First-principles data

We ran r²SCAN+rVV10 on a substitutional O impurity at the F site in cubic CaF₂ (calcium difluoride) (#225) (1 in 32) and found that its net spin magnetization integrated over the cell is 1 μ_B and its largest atomic spin magnetic moment is 0.839 μ_B. When a sheet of Ge4SSe3 (Pmc21) (1 layer) is calculated with LDA, the formation energy per atom is -0.13 eV atom⁻¹. When a (100) slab of orthorhombic Co₂C (dicobalt carbide) (#58) (8.6 Å film) is calculated with LDA, the work function is 4.98 eV. When a nanosheet of monoclinic WSSe (#8) (2 layers) is calculated with LAK (remark: doubtful), the electron affinity χ is 4.00 eV. We ran r2SCAN on PbSn4Se5 (I4/mmm) and found that its unit-cell parameter a is 4.278 Å, its c is 30.26 Å, its density ρ is 6.458 g/cm3, its ⟨dNN⟩ is 2.985 Å and its shortest interatomic contact is 2.966 Å. When the (010) surface of Ba2Sn (Pnma) (11.1 Å film) is calculated with WC, the ionization energy is 2.26 eV. We ran PBE on rhombohedral Sn₂SbCl (#166) and found that its unit-cell parameter a is 4.487 Å, its c is 21.14 Å, its density ρ is 5.332 g/cm3, its ⟨dNN⟩ is 3.104 Å and its shortest interatomic contact is 3.074 Å. When a (100) slab of tetragonal HfO₂ (hafnium(IV) oxide) (#137) (8.8 Å film) is calculated with PBE0@PBE, the calculated bandgap energy is 5.64 eV. Experimentally, bulk HfO2 (phase not stated) has a band gap of 5.68 eV (approximate value). We ran PBE+D3(BJ) on a nanosheet of monoclinic NbWN₂I₂ (#8) (2 layers) (remark: doubtful) and found that its work function is 3.32 eV. We ran PBE on the tetragonal Cd₃F₂Br₄ (100) surface (#139) (16.2 Å film) and found that its ⟨dNN⟩ is 2.459 Å, its height difference between the highest and lowest nuclei in the film is 16.39 Å and its shortest interatomic contact is 2.107 Å. When orthorhombic TaW₃Si₈ (#69) is calculated with PBE, the unit-cell parameter a is 6.480 Å, the cell length b is 6.482 Å and the c is 15.91 Å. When the (001) surface of TiSe (Pnma) (9.4 Å film) is calculated with r2SCAN, the calculated bandgap energy is 0.00 eV. We ran PBE+D3(BJ) on a substitutional In impurity at the Mo site (site 3 of 3) in orthorhombic ordered W₀.₂₅Mo₀.₇₅S₂ (#25) (1 in 6) and found that its substitution energy E_sub is 5.59 eV. We ran PBEsol on WTiIr2O8 (Immm) and found that its formation energy per atom is -1.71 eV atom⁻¹. We ran HSE06@PBE on the trigonal HgMg₃S₂Se₂ (112̄0) surface (#156) (4.1 Å film) and found that its calculated direct band gap is 3.508 eV. When S substituting for Se in CuSe2 (Pa-3) (12.5% S) is calculated with PBE, the average DOS within approximately ±0.4 eV of the Fermi level is 0.565 states/eV per atom.